With r2SCAN, we obtain for Sc2HfFe5Co (P-3m1) an atomic volume of 14.4 Å³/atom.
With BEEF-vdW, we obtain for Mn$_{2}$FeV$_{3}$O$_{8}$ (R3m) an atomic volume of 11.1 Å³/atom.
With r2SCAN+rVV10, we obtain for MgZn3Se4 (I-42m) an atomic volume of 23.3 Å³/atom.
Calculations on AuZn$_{16}$Ge$_{8}$Si$_{8}$As$_{31}$ (P1) with r2SCANh yield an atomic volume of 21.9 Å³/atom.
With r2SCAN, we obtain for Sr$_{3}$PtTi$_{2}$O$_{9}$ (P$\bar{3}$c1) an atomic volume of 12.0 Å³/atom.
With r2SCAN, we obtain for Ti2AlC MAX phase (P63/mmc) an atomic volume of 13.8 Å³/atom.
With r2SCAN, we obtain for GePBr (Pnma) an atomic volume of 26.6 Å³/atom.
With r2SCAN+rVV10, we obtain for DyY3S6 (P21/m) an atomic volume of 21.3 Å³/atom.
Calculations on Y2Ta2O5N2 (I4122) with r2SCAN yield an atomic volume of 12.7 Å³/atom.
With r2SCAN, we obtain for CuAlBPN$_{4}$ (I$\bar{4}$) an atomic volume of 8.6 Å³/atom.
With r2SCAN, we obtain for In$_{2}$WO$_{4}$ (I4/mmm) an atomic volume of 16.8 Å³/atom.
With r2SCAN, we obtain for Cr$_{2}$CoB$_{2}$ (P4/mbm) an atomic volume of 8.9 Å³/atom.
Calculations on La$_{3}$Bi$_{5}$O$_{12}$ (P2$_{1}$) with r2SCAN+U yield an atomic volume of 18.4 Å³/atom.
With r2SCAN, we obtain for Ba$_{4}$As$_{2}$Se (Pnma) an atomic volume of 38.5 Å³/atom.
Calculations on CuBeTe2 (I-42d) with optB86b-vdW yield an atomic volume of 23.7 Å³/atom.
Calculations on Ba3SrC6 (P1) with r2SCAN+rVV10 yield an atomic volume of 19.5 Å³/atom.
Calculations on Mg$_{24}$Zn$_{4}$CrV$_{3}$O$_{32}$ (I4/mmm) with r2SCANh yield an atomic volume of 9.4 Å³/atom.
With r2SCAN+U, we obtain for Mg$_{7}$Fe$_{2}$O$_{9}$ (C2) an atomic volume of 9.5 Å³/atom.
With r2SCAN, we obtain for Mg$_{3}$Ti$_{2}$H (Cmcm) an atomic volume of 17.0 Å³/atom.
With r2SCAN, we obtain for Ca2Pt (Fm-3m) an atomic volume of 27.8 Å³/atom.
Calculations on Li$_{2}$YCuP$_{2}$ (P3m1) with r2SCAN yield an atomic volume of 15.3 Å³/atom.
Calculations on Ac5RuS4 (C2/m) with r2SCAN yield an atomic volume of 29.3 Å³/atom.
Calculations on Cu2BeGeSe4 (I-42m) with HSE06 yield an atomic volume of 20.4 Å³/atom.
With r2SCAN, we obtain for Hf$_{3}$Rh$_{4}$Si$_{4}$ (Immm) an atomic volume of 15.4 Å³/atom.